Computed values

At the r2SCAN level, cerium molybdenum nitride (CeMoN₂) [Pnma, orthorhombic] shows a net spin moment of 0.00 Bohr magnetons per atom.
At the r²SCAN+rVV10 level, Ag₂₄PtP₇Te₃₂ [P1, triclinic] shows a net spin moment of 0.00 Bohr magnetons per atom.
According to HSE06, NaLaScSbO₆ [Pc, monoclinic] has a net spin moment of 0.00 Bohr magnetons per atom.
At the r2SCAN level, PaZrTc2 [Fm-3m] shows a net spin moment of 0.00 Bohr magnetons per atom.
At the LDA level, LaPd2Pt3 [P6/mmm] shows a net spin moment of 0.00 Bohr magnetons per atom.
At the r2SCAN level, TmTaC2 [R-3m] (remark: 4f moments left out) shows a net spin moment of 0.00 Bohr magnetons per atom.
At the HSEsol level, Ag₈Mg₃Ga₄IrF₂₈ [Pm, monoclinic] shows a net spin moment of 0.02 Bohr magnetons per atom.
According to r²SCAN+D4, GeSiS3 [P21/c] has a net spin moment of 0.00 Bohr magnetons per atom.
At the LDA level, ilmenite-type NaNbO3 [R-3] shows a net spin moment of 0.00 Bohr magnetons per atom.
According to r²SCAN+rVV10, La₄P₂I₃ [P-3m1, trigonal] has a net spin moment of 0.00 Bohr magnetons per atom.
According to r²SCAN+rVV10, Cu₃NbTe₂Se₂ [Cmm2, orthorhombic] has a net spin moment of 0.00 Bohr magnetons per atom.
According to HSE06, PtVO4 [Cmmm] has a net spin moment of 0.00 Bohr magnetons per atom.
At the r²SCAN+rVV10 level, Hg2C [Pn-3m] shows a net spin moment of 0.00 Bohr magnetons per atom.
According to r2SCAN, Mg₂Cd₃TeS₄ [I-4m2, tetragonal] has a net spin moment of 0.00 Bohr magnetons per atom.
According to r²SCAN+rVV10, strontium zinc molybdenum oxide (Sr₂ZnMoO₆) [P2₁/c, monoclinic] has a net spin moment of 0.00 Bohr magnetons per atom.
According to r²SCAN+rVV10, CdZrTeO₆ [P312, trigonal] has a net spin moment of 0.00 Bohr magnetons per atom.